DFT results

An In atom (in C4H10In; bonded to 2 C, and to 2 O of the surface) of reacted InEt3 (split into C4H10In (on O) and C2H5 (on In)) on bare a-InGaZnO<sub>4</sub> surface (0.86 nm⁻² coverage) was studied in HSE06 ΔSCF on r2SCAN+rVV10 geometries (remark: its lab check passed, but had no case like this; one small patch, and a learned potential made the glass; its calibration, in a metal, may not carry over; other products may be lower), where its BE(In 3d5/2) relative to E<sub>vac</sub> of the surface prior to adsorption (single-line experimental calibration) equals 450.24 eV.